First-principles data

[GGA-PBEsol] cubic monocalcium silicate perovskite, substitutional beryllium impurity at the silicon site, 1-in-7 replacement (remark: doubtful: the moment doesn't fit the electron count, so bands are partly filled on this k-mesh): net spin moment of the cell = 0.668 μB, largest spin moment on one atom = 0.043 μB
[RS-DDH] Cs2LiAlCl6 (space group Fm-3m), substitutional cadmium impurity at the aluminum site, 1-in-4 replacement (remark: doubtful): net spin moment of the cell = 1 μB
[DFT-LDA] Sb2AsS2 (space group C2/m), Ru substituting for Sb (3-fold site), 1 in 12 (remark: doubtful): net spin moment of the cell = 0.435 μB, largest spin moment on one atom = 0.183 μB
[r2SCAN meta-GGA] TeO3 (space group R-3c), Zn substituting for Te, 1 in 8: net spin moment of the cell = 4 μB, largest spin moment on one atom = 0.494 μB
[r2SCAN+D3(BJ)] stannite-type Cu2HgGeS4, substitutional phosphorus impurity at the mercury site, 1-in-4 replacement: net spin moment of the cell = 1 μB, largest spin moment on one atom = 0.312 μB
[r2SCAN+rVV10] Rb3ZnH5 (space group I4/mcm), Sb substituting for Zn, 1 in 4: net spin moment of the cell = 1 μB, largest spin moment on one atom = 0.232 μB
[HISS] La2Cu9Mn3P7 (space group P-6), substitutional arsenic impurity at the phosphorus site (next to 3 Cu and 6 Mn), 1-in-14 replacement (remark: not the ground state): net spin moment of the cell = 29.82 μB, largest spin moment on one atom = 4.444 μB
[r2SCAN+D4] MgCdSSe (space group P3m1), substitutional arsenic impurity at the sulfur site (next to 3 Cd and 1 Mg), 1-in-8 replacement (remark: doubtful: the moment doesn't fit the electron count, so bands are partly filled on this k-mesh): net spin moment of the cell = 0.778 μB, largest spin moment on one atom = 0.294 μB
[HSE06 hybrid DFT] lanthanum iron oxide (LaFeO3) (space group Imma), neutral iron vacancy defect, cell size N_atoms = 40 (remark: doubtful: the run may have ended in a false, metastable or unconverged electronic or spin state): net spin moment of the cell = 28 μB, largest spin moment on one atom = 4.068 μB
[r2SCAN meta-GGA] LaBiO3 (space group P21/c), neutral bismuth vacancy defect, cell size N_atoms = 40: net spin moment of the cell = 1 μB, largest spin moment on one atom = 0.252 μB
[GGA-PBEsol] delafossite copper indium oxide, substitutional tungsten impurity at the copper site, 1-in-7 replacement (remark: doubtful: the moment doesn't fit the electron count, so bands are partly filled on this k-mesh): net spin moment of the cell = 1.196 μB, largest spin moment on one atom = 0.330 μB
[r2SCAN meta-GGA] Ba3SSe2 (space group P-3m1), substitutional nitrogen impurity at the sulfur site, 1-in-4 replacement: net spin moment of the cell = 0.997 μB
[GGA-PBEsol] Al8P7As (space group Amm2), neutral P vacancy (site 2 of 5), 32-atom cell (remark: doubtful): net spin moment of the cell = 1 μB
[r2SCAN+rVV10] AgNiSO4F (space group P-1), neutral fluorine vacancy defect, cell size N_atoms = 32: net spin moment of the cell = 1 μB, largest spin moment on one atom = 1.720 μB
[DFT-LDA] scheelite-type barium tungsten oxide (space group I41/a), substitutional bismuth impurity at the tungsten site, 1-in-4 replacement: net spin moment of the cell = 1 μB, largest spin moment on one atom = 0.182 μB
[GGA-PBEsol] La6OsI10 (space group P-1), neutral osmium on the iodine site (site 4 of 5), cell size N_atoms = 34: net spin moment of the cell = 1 μB, largest spin moment on one atom = 0.058 μB